Calculated properties

| crystal | space group | case | method | result |
|---|---|---|---|---|
| Sn6S5 | C2/m | - | r2SCAN | formation energy -0.28 eV per atom |
| Pd2In | Pnma | (010) surface plane, 8.4 Å thick film | MS-B86bl | density of states within about 0.2 eV of the Fermi level 0.438 states/eV per atom |
| CaCu2O3 | Pmmn | N(O) center (4-fold site), 1 in every 24 substituted | SevenNet-0 (machine-learned potential) | substitution energy 3.63 eV |
| SrO2 | C2/c | - | mBEEF | theoretical band gap 3.95 eV |